Computed values

When Al3GaInAs5 (Cm) is calculated with PBEsol, the wavenumber of the lowest-lying optical phonon at the Brillouin zone centre (negative if imaginary) is 53.55 cm^-1.